ordered InCl0.6I0.4 (C2/m), (010)-oriented surface, 4.8 Å film
functional: PBEsol
ionization potential (IP): 5.09 eV

ordered Hg0.75Zn0.25S (Cm), (010)-oriented surface, 10.1 Å film
functional: PBEsol
ionization potential (IP): 5.64 eV

FrGaP (Immm), (100) surface, 7.7 Å film
functional: r²SCAN
ionization potential (IP): 2.59 eV

monteponite (CdO), (001)-oriented surface, 21.2 Å film
functional: r2SCAN+D4
ionization potential (IP): 4.98 eV